the reaction RhF* + H* → Rh* + HF* on Si-terminated MnP-type RhSi(011) (axes b < a < c) | harmonic transition-state theory on r2SCAN+rVV10//rev-vdW-DF2 (remark: the same calculation in rev-vdW-DF2 missed its lab check on barriers; a bond is so stretched that an adsorbate may be little more than its pieces; the saddle is only one stage's, and another may be higher; the barrier may be far too high, as the path may not begin at the reactant's lowest pose; the path may not begin at the reactant's pose; DFT didn't follow the whole path) | log10 of the forward rate constant in s⁻¹ (200 °C, per site at unit coverages): 1.4 | log10 of the forward rate constant in s⁻¹ (300 °C, per site at unit coverages): 3.4 | log10 of the forward rate constant in s⁻¹ (400 °C, per site at unit coverages): 4.8
reaction TiI4* + SiCl3* → TiI3* + SiCl3I* on Si-terminated TiSi(210) (axes b < c < a) | harmonic transition-state theory on rev-vdW-DF2 (remark: this method missed its lab check on barriers; close to its periodic image, so may depend on the cell's size; a lower path, on which other bonds change too, may exist; a much lower path may exist) | log10 of the forward rate constant in s⁻¹ (200 °C, per site at unit coverages): -13.6 | log10 of the forward rate constant in s⁻¹ (300 °C, per site at unit coverages): -9.0 | log10 of the forward rate constant in s⁻¹ (400 °C, per site at unit coverages): -5.7 | log10 of the backward rate constant in s⁻¹ (300 °C, per site at unit coverages): 4.7
reaction Ti(N(CH3)2)2Cp(NH)* → Ti(N(CH3)2)2CpN* + H* on N/Ti-terminated TiN(100) | harmonic transition-state theory on r2SCAN+rVV10//rev-vdW-DF2 (remark: the same calculation in rev-vdW-DF2 missed its lab check on barriers) | log10 of the forward rate constant in s⁻¹ (200 °C): -3.1 | log10 of the forward rate constant in s⁻¹ (300 °C): -0.2 | log10 of the forward rate constant in s⁻¹ (400 °C): 1.9 | log10 of the backward rate constant in s⁻¹ (300 °C, per site at unit coverages): 5.0
splitting of chemisorbed NH2 into adsorbed NH and a hydrogen adatom on Si-terminated WSi2(112) with the tetragonal structure | harmonic transition-state theory on r2SCAN+rVV10//rev-vdW-DF2 (remark: the same calculation in rev-vdW-DF2 missed its lab check on barriers; the surface itself rearranges) | log10 of the forward rate constant in s⁻¹ (200 °C): -4.6 | log10 of the forward rate constant in s⁻¹ (300 °C): -1.7 | log10 of the forward rate constant in s⁻¹ (400 °C): 0.3 | log10 of the backward rate constant in s⁻¹ (300 °C, per site at unit coverages): -1.9
the reaction Mo(NH2)Cl3* → Mo(NH2)Cl2* + Cl* on Mo/N-terminated β-Mo2N(001) | harmonic transition-state theory on rev-vdW-DF2 (remark: this method missed its lab check on barriers) | log10 of the forward rate constant in s⁻¹ (200 °C): 7.8 | log10 of the forward rate constant in s⁻¹ (300 °C): 8.7 | log10 of the forward rate constant in s⁻¹ (400 °C): 9.3 | log10 of the backward rate constant in s⁻¹ (300 °C, per site at unit coverages): 9.3
dissociation step *CHCCHCO → *CHCCH + *CO on the (111) facet of Rh | harmonic transition-state theory on r2SCAN+rVV10//rev-vdW-DF2 (remark: the same calculation in rev-vdW-DF2 missed its lab check on barriers; the slab's lower magnetic state isn't used) | log10 of the forward rate constant in s⁻¹ (200 °C): 6.3 | log10 of the forward rate constant in s⁻¹ (300 °C): 7.7 | log10 of the forward rate constant in s⁻¹ (400 °C): 8.6 | log10 of the backward rate constant in s⁻¹ (300 °C, per site at unit coverages): -0.4 | log10 of the reaction probability per collision from the gas (300 °C): 0.0
H loss from cyclo[C(CH2)CHCHCHCH]* to the surface, giving cyclo[C(CH)CHCHCHCH]* + H*, on Ir(111) | harmonic transition-state theory on rev-vdW-DF2 (remark: this method missed its lab check on barriers) | log10 of the forward rate constant in s⁻¹ (200 °C): 2.6 | log10 of the forward rate constant in s⁻¹ (300 °C): 4.5 | log10 of the forward rate constant in s⁻¹ (400 °C): 5.7 | log10 of the backward rate constant in s⁻¹ (300 °C, per site at unit coverages): 8.6 | log10 of the reaction probability per collision from the gas (300 °C): 0.0
dissociation step *CH3NC(CH3)(O)NCH3 → *CH3NC(CH3)O + *CH3N on the (0001) facet of Ru | harmonic transition-state theory on r2SCAN+rVV10//rev-vdW-DF2 (remark: the same calculation in rev-vdW-DF2 missed its lab check on barriers) | log10 of the forward rate constant in s⁻¹ (200 °C): 10.8 | log10 of the forward rate constant in s⁻¹ (300 °C): 11.3 | log10 of the forward rate constant in s⁻¹ (400 °C): 11.6 | log10 of the backward rate constant in s⁻¹ (300 °C, per site at unit coverages): -5.1
surface reaction MoO2Cl_ads → MoO2_ads + Cl_ads on single-crystal Mo(110) | harmonic transition-state theory on RPBE//rev-vdW-DF2 (remark: the saddle is mainly another motion than the bond's breaking) | log10 of the forward rate constant in s⁻¹ (200 °C): 11.0 | log10 of the forward rate constant in s⁻¹ (300 °C): 11.3 | log10 of the forward rate constant in s⁻¹ (400 °C): 11.5 | log10 of the backward rate constant in s⁻¹ (300 °C, per site at unit coverages): 8.3
the reaction cyclo[CH(SiCl2)CHCHCHCH]* → cyclo[CH(SiCl)CHCHCHCH]* + Cl* on Si-terminated tetragonal MoSi2(112) | harmonic transition-state theory on rev-vdW-DF2 (remark: this method missed its lab check on barriers; the surface itself rearranges) | log10 of the forward rate constant in s⁻¹ (200 °C): 4.1 | log10 of the forward rate constant in s⁻¹ (300 °C): 5.6 | log10 of the forward rate constant in s⁻¹ (400 °C): 6.7 | log10 of the backward rate constant in s⁻¹ (300 °C, per site at unit coverages): 4.7
reaction Ni(dmap)* + O* → Ni(CH3N(CH3)CH2C(CH3)O)* + OH* on Ni(111), dmap: 1-dimethylamino-2-propoxide | harmonic transition-state theory on r2SCAN+rVV10//rev-vdW-DF2 (remark: the same calculation in rev-vdW-DF2 missed its lab check on barriers) | log10 of the forward rate constant in s⁻¹ (200 °C, per site at unit coverages): 3.0 | log10 of the forward rate constant in s⁻¹ (300 °C, per site at unit coverages): 4.8 | log10 of the forward rate constant in s⁻¹ (400 °C, per site at unit coverages): 6.1 | log10 of the backward rate constant in s⁻¹ (300 °C, per site at unit coverages): 6.2
Ru(CH2C(CH)CH2)(CO)3* → Ru(CO)3* + CH2C(CH)CH2* on the Al-terminated RuAl(100) surface | harmonic transition-state theory on rev-vdW-DF2 (remark: this method missed its lab check on barriers) | log10 of the forward rate constant in s⁻¹ (200 °C): 8.9 | log10 of the forward rate constant in s⁻¹ (300 °C): 9.7 | log10 of the forward rate constant in s⁻¹ (400 °C): 10.3 | log10 of the backward rate constant in s⁻¹ (300 °C, per site at unit coverages): 2.2
Al(C2H5)2 + CuCl → Al(C2H5)2Cl + Cu reaction with all species adsorbed on Al-terminated θ-CuAl2(001) | harmonic transition-state theory on optB88-vdW//rev-vdW-DF2 (remark: the same calculation in rev-vdW-DF2 missed its lab check on barriers) | log10 of the forward rate constant in s⁻¹ (200 °C, per site at unit coverages): 8.2 | log10 of the forward rate constant in s⁻¹ (300 °C, per site at unit coverages): 9.0 | log10 of the forward rate constant in s⁻¹ (400 °C, per site at unit coverages): 9.5
CHCHCH(ads) → C2H2(ads) + CH(ads) on mixed-terminated (Al/Ni) NiAl(110) | harmonic transition-state theory on rev-vdW-DF2 (remark: this method missed its lab check on barriers) | log10 of the forward rate constant in s⁻¹ (200 °C): 3.2 | log10 of the forward rate constant in s⁻¹ (300 °C): 4.9 | log10 of the forward rate constant in s⁻¹ (400 °C): 6.1 | log10 of the backward rate constant in s⁻¹ (300 °C, per site at unit coverages): 4.9
H loss from cyclo[CH2CH2CH2CH2CHCH]* to the surface, giving cyclo[CH2CH2CH2CHCHCH]* + H*, on Co(0001) | harmonic transition-state theory on rev-vdW-DF2 (remark: this method missed its lab check on barriers) | log10 of the forward rate constant in s⁻¹ (200 °C): 11.4 | log10 of the forward rate constant in s⁻¹ (300 °C): 11.7 | log10 of the forward rate constant in s⁻¹ (400 °C): 11.9 | log10 of the backward rate constant in s⁻¹ (300 °C, per site at unit coverages): 8.2 | log10 of the reaction probability per collision from the gas (300 °C): 0.0
reaction cod* → cyclo[CH2CH2CHCHCH2CHCHCH]* + H* on Al/Ir-terminated IrAl(110), cod: 1,5-cyclooctadiene | harmonic transition-state theory on rev-vdW-DF2 (remark: this method missed its lab check on barriers) | log10 of the forward rate constant in s⁻¹ (200 °C): 6.2 | log10 of the forward rate constant in s⁻¹ (300 °C): 7.4 | log10 of the forward rate constant in s⁻¹ (400 °C): 8.2 | log10 of the backward rate constant in s⁻¹ (300 °C, per site at unit coverages): 5.6 | log10 of the reaction probability per collision from the gas (300 °C): 0.0
surface reaction Al(CH3)2I_ads → Al(CH3)2_ads + I_ads on single-crystal Cu(111) | harmonic transition-state theory on r2SCAN+rVV10//rev-vdW-DF2 (remark: the same calculation in rev-vdW-DF2 missed its lab check on barriers; no saddle was found on the path) | log10 of the forward rate constant in s⁻¹ (200 °C): 13.0 | log10 of the forward rate constant in s⁻¹ (300 °C): 13.1 | log10 of the forward rate constant in s⁻¹ (400 °C): 13.1 | log10 of the backward rate constant in s⁻¹ (300 °C, per site at unit coverages): 12.8 | log10 of the reaction probability per collision from the gas (300 °C): 0.0
SiClI2(ads) → SiI2(ads) + Cl(ads) on NiSi(111) with mixed Ni/Si termination | harmonic transition-state theory on RPBE//rev-vdW-DF2 | log10 of the forward rate constant in s⁻¹ (200 °C): 10.3 | log10 of the forward rate constant in s⁻¹ (300 °C): 10.7 | log10 of the forward rate constant in s⁻¹ (400 °C): 11.0
dissociation step *WO(CH3)F3 → *WOF3 + *CH3 on the (110) facet of W | harmonic transition-state theory on rev-vdW-DF2 (remark: this method missed its lab check on barriers) | log10 of the forward rate constant in s⁻¹ (200 °C): 8.0 | log10 of the forward rate constant in s⁻¹ (300 °C): 9.0 | log10 of the forward rate constant in s⁻¹ (400 °C): 9.7 | log10 of the backward rate constant in s⁻¹ (300 °C, per site at unit coverages): -1.0
reaction Sc(C2H5)Cp2* → Sc(C2H4)Cp2* + H* on Al/Sc-terminated Al3Sc(111) | harmonic transition-state theory on r2SCAN+rVV10//rev-vdW-DF2 (remark: the same calculation in rev-vdW-DF2 missed its lab check on barriers) | log10 of the forward rate constant in s⁻¹ (200 °C): 5.3 | log10 of the forward rate constant in s⁻¹ (300 °C): 6.9 | log10 of the forward rate constant in s⁻¹ (400 °C): 8.0 | log10 of the backward rate constant in s⁻¹ (300 °C, per site at unit coverages): 4.0
reaction HCN* → CN* + H* on Si-terminated ZrSi2(021) (axes c < a < b) | harmonic transition-state theory on RPBE//rev-vdW-DF2 (remark: the surface itself rearranges) | log10 of the forward rate constant in s⁻¹ (200 °C): 1.5 | log10 of the forward rate constant in s⁻¹ (300 °C): 3.6 | log10 of the forward rate constant in s⁻¹ (400 °C): 5.1 | log10 of the backward rate constant in s⁻¹ (300 °C, per site at unit coverages): -1.0 | log10 of the reaction probability per collision from the gas (300 °C): -5.7
O2* → 2 O* on Al/Rh-terminated RhAl(110) | harmonic transition-state theory on r2SCAN+rVV10//rev-vdW-DF2 (remark: the same calculation in rev-vdW-DF2 missed its lab check on barriers; it probably has a faster way to split) | log10 of the forward rate constant in s⁻¹ (200 °C): 12.5 | log10 of the forward rate constant in s⁻¹ (300 °C): 12.6 | log10 of the forward rate constant in s⁻¹ (400 °C): 12.7 | log10 of the backward rate constant in s⁻¹ (300 °C, per site at unit coverages): -29.3 | log10 of the reaction probability per collision from the gas (300 °C): 0.0
the reaction Ta((CH3)3CNH)(NH2)* → Ta((CH3)3CNH)(NH)* + H* on N-terminated ε-TaN(10-11) | harmonic transition-state theory on rev-vdW-DF2 (remark: this method missed its lab check on barriers) | log10 of the forward rate constant in s⁻¹ (200 °C): 5.3 | log10 of the forward rate constant in s⁻¹ (300 °C): 6.8 | log10 of the forward rate constant in s⁻¹ (400 °C): 7.9 | log10 of the backward rate constant in s⁻¹ (300 °C, per site at unit coverages): -2.8
loss of one I atom from adsorbed SiI3CH3 to the surface, forming SiI2CH3* and I*, on Si-terminated TaSi2(10-12) | harmonic transition-state theory on optB88-vdW//rev-vdW-DF2 (remark: the same calculation in rev-vdW-DF2 missed its lab check on barriers) | log10 of the forward rate constant in s⁻¹ (200 °C): 9.3 | log10 of the forward rate constant in s⁻¹ (300 °C): 9.9 | log10 of the forward rate constant in s⁻¹ (400 °C): 10.3 | log10 of the reaction probability per collision from the gas (300 °C): -1.5